Simulation summary

When the reaction AsH3(g) → AsH2* + H* (dissociative adsorption; AsH2 goes to the Ga atom and H to the P atom) at the two atoms of one dimer (bare Ga and bare P) on mixed-dimer (2×4) reconstruction of clean GaP(001) (2.36 nm² cell) is calculated with transition-state theory on r2SCAN+rVV10 (remark: this method missed its lab check on barriers), the log10 r (r in s⁻¹ per free site), from the gas phase at 1 Torr and 400 °C is 0.8, the log10 r (r in s⁻¹ per free site), from the gas phase at 1 Torr and 550 °C is 1.2, the log10 r (r in s⁻¹ per free site), from the gas phase at 1 Torr and 700 °C is 1.5, the log10 of the rate coefficient in s⁻¹ for crossing the barrier out of the adsorbed state at 400 °C is 7.1, the log10 of the rate coefficient in s⁻¹ for crossing the barrier out of the adsorbed state at 550 °C is 8.1 and the log10 of the rate coefficient in s⁻¹ for crossing the barrier out of the adsorbed state at 700 °C is 8.9.
When the etch step (*N)2(*NH)Si(OH) + HF(g) → (*N)2SiF(OH)···*NH2 (HF adding across the Si-N back bond (to *NH)) on β-Si3N4(0001) slab capped with 6.0 OH/nm² and 6.0 NH/nm² (1.50 nm² cell) is calculated with transition-state theory on HSE06-D3(BJ)//r2SCAN+rVV10 (remark: r2SCAN+rVV10 missed its lab check on barriers; the surface is metastable, as it has a lower form), the log₁₀ of the barrier-crossing rate (s⁻¹ per free site) from the gas phase at 25 °C and 1 Torr is -11.0, the log₁₀ of the barrier-crossing rate (s⁻¹ per free site) from the gas phase at 250 °C and 1 Torr is -5.3, the log₁₀ of the barrier-crossing rate (s⁻¹ per free site) from the gas phase at 600 °C and 1 Torr is -2.2, the common logarithm of the rate coefficient in s⁻¹ for crossing the barrier from the adsorbed state at 25 °C is -9.1, the common logarithm of the rate coefficient in s⁻¹ for crossing the barrier from the adsorbed state at 250 °C is 0.1 and the common logarithm of the rate coefficient in s⁻¹ for crossing the barrier from the adsorbed state at 600 °C is 5.0.
We ran transition-state theory on RPBE//r2SCAN+rVV10 on the reaction Si3H8(g) + H* → Si2H5* + SiH4(g) (exchange with a surface group; the molecule's Si atom gives one of its own H atoms to the leaving group, and takes the surface's) at a surface Si atom that is rebonded to a step on H-terminated Si(001)-(2×1) with rebonded SB steps (4.73 nm² cell) (remark: not checked against measurements) and found that its log10 r (r in s⁻¹ per free site), from the gas phase at 1 Torr and 400 °C is -14.7, its log10 r (r in s⁻¹ per free site), from the gas phase at 1 Torr and 600 °C is -10.9, its log10 r (r in s⁻¹ per free site), from the gas phase at 1 Torr and 800 °C is -8.5 and its log10 r (r in s⁻¹ per free site), from the gas phase at 1 Torr and 1000 °C is -6.9.
When the etch step (*O)3SiF + CF4(g) → (*O)2SiF2 + *OCF3 (CF4 breaking the Si-O back bond) on α-cristobalite SiO2(101) with a surface F concentration of 4.9 × 10¹⁴ atoms/cm² (1.63 nm² cell) is calculated with transition-state theory on HSE06-D3(BJ)//r2SCAN+rVV10 with a ωB97M-V cluster correction (remark: r2SCAN+rVV10 missed its lab check on barriers), the log₁₀ of the barrier-crossing rate (s⁻¹ per free site) from the gas phase at 25 °C and 1 Torr is -57.2, the log₁₀ of the barrier-crossing rate (s⁻¹ per free site) from the gas phase at 250 °C and 1 Torr is -31.6, the log₁₀ of the barrier-crossing rate (s⁻¹ per free site) from the gas phase at 600 °C and 1 Torr is -17.8, the common logarithm of the rate coefficient in s⁻¹ for crossing the barrier from the adsorbed state at 25 °C is -49.4 and the common logarithm of the rate coefficient in s⁻¹ for crossing the barrier from the adsorbed state at 250 °C is -23.1.
When the reaction SiH3CH3(g) → SiH2CH3* + H* (dissociative adsorption) at the two atoms of one dimer (bare Si and bare Si) on clean Si(001)-(2×1) with one subsurface Ge atom just below the reaction site (2.36 nm² cell) is calculated with transition-state theory on RPBE//r2SCAN+rVV10 (remark: r2SCAN+rVV10 missed its lab check on barriers), the log10 r (r in s⁻¹ per free site), from the gas phase at 1 Torr and 400 °C is -0.8, the log10 r (r in s⁻¹ per free site), from the gas phase at 1 Torr and 600 °C is -0.1, the log10 r (r in s⁻¹ per free site), from the gas phase at 1 Torr and 800 °C is 0.3 and the log10 r (r in s⁻¹ per free site), from the gas phase at 1 Torr and 1000 °C is 0.7.
We ran transition-state theory on rev-vdW-DF2//r2SCAN+rVV10 on the reaction SiCl4(g) → SiCl3* + Cl* (dissociative adsorption; SiCl3 goes to the C atom and Cl to the Si atom) at two bonded surface atoms (bare Si and bare C) on otherwise H-covered 4H-SiC(11-20) (1.07 nm² cell) (remark: r2SCAN+rVV10 missed its lab check on barriers) and found that its log10 r (r in s⁻¹ per free site), from the gas phase at 1 Torr and 1100 °C is 1.0, its log10 r (r in s⁻¹ per free site), from the gas phase at 1 Torr and 1350 °C is 1.2, its log10 r (r in s⁻¹ per free site), from the gas phase at 1 Torr and 1600 °C is 1.3, its log10 of the rate coefficient in s⁻¹ for crossing the barrier out of the adsorbed state at 1100 °C is 10.0 and its log10 of the rate coefficient in s⁻¹ for crossing the barrier out of the adsorbed state at 1350 °C is 10.2.
When the etch step (*Ge)3GeH + H2O(g) → (*Ge)3Ge(OH) + H2(g) (H2O replacing H) on slab of Ge(111) whose top-layer atoms are each capped with one H (1.25 nm² cell) is calculated with transition-state theory on HSE06-D3(BJ)//r2SCAN+rVV10 (remark: r2SCAN+rVV10 missed its lab check on barriers), the log₁₀ of the barrier-crossing rate (s⁻¹ per free site) from the gas phase at 25 °C and 1 Torr is -25.0, the log₁₀ of the barrier-crossing rate (s⁻¹ per free site) from the gas phase at 250 °C and 1 Torr is -13.1, the log₁₀ of the barrier-crossing rate (s⁻¹ per free site) from the gas phase at 600 °C and 1 Torr is -6.6 and the common logarithm of the rate coefficient in s⁻¹ for crossing the barrier from the adsorbed state at 25 °C is -18.8.
When the ligand transfer O* + SF4 → O-SF3* + F*, which hands F to a top Mo atom (originally bonded to 6 O) on MoO3(010) (α phase, bare surface) (1.29 nm² cell) is calculated with transition-state theory on rev-vdW-DF2//r2SCAN+rVV10 (remark: not checked against measurements; a lower path may exist; the slab may be too thin), the log10 r (r in s⁻¹ per free site) from the gas phase at 1 Torr, 150 °C is -5.6, the log10 r (r in s⁻¹ per free site) from the gas phase at 1 Torr, 250 °C is -4.4, the log10 r (r in s⁻¹ per free site) from the gas phase at 1 Torr, 350 °C is -3.6, the log10 of the unimolecular rate constant in s⁻¹ at 150 °C, adsorbed state to transition state is 3.4, the log10 of the unimolecular rate constant in s⁻¹ at 250 °C, adsorbed state to transition state is 5.0 and the log10 of the unimolecular rate constant in s⁻¹ at 350 °C, adsorbed state to transition state is 6.0.
When the etch step *Hf + *OH + HF(g) → *Hf-F + H2O(g) (HF turning OH into H2O) on hydroxylated monoclinic HfO2(001), with 7.6 bridging OH per nm² (1.06 nm² cell) is calculated with transition-state theory on rev-vdW-DF2//r2SCAN+rVV10 (remark: not checked against measurements; the barrier may be largely the molecule's release from another site; the products lie above the transition state), the log10 r (r in s⁻¹ per free site) from the gas phase at 1 Torr, 600 °C is 4.2, the log10 of the unimolecular rate constant in s⁻¹ at 25 °C, adsorbed state to transition state is 8.1, the log10 of the unimolecular rate constant in s⁻¹ at 250 °C, adsorbed state to transition state is 10.1 and the log10 of the unimolecular rate constant in s⁻¹ at 600 °C, adsorbed state to transition state is 11.1.